Al substituting for Ni at the Σ3 (111)[1-10] symmetric tilt grain boundary in CsCl-type NiAl, substituting for Ni 2.6 Å from the boundary plane, one antisite atom per 0.57 nm² by DFT (r2SCAN) (remark: not checked against measurements) → E<sub>seg</sub> relative to a substitutional site in bulk NiAl (negative if bound) -0.41 eV